Calculated properties

Formula	Symmetry	Case	Theory	Remark	Result
ZnHgSSe	Pmm2, #25	biaxial ε∥ = -1.5%, (001) plane	MACE-MPA-0 (machine-learned potential)	-	volume per atom 24.9 Å³ per atom
Nb2VCN2	I4mm, #107	-	DFT (r2SCAN)	-	total magnetic moment per atom 0.31 μ_B/atom
Ca3Fe2O5	Immm, #71	-	DFT (r2SCAN)	-	largest single-site spin moment (m_max) 3.530 μB
CaTiO3	R3m, #160	-	WC	doubtful: it includes the strain energy of another functional's geometry	ΔE relative to P4mm 5.93 meV/atom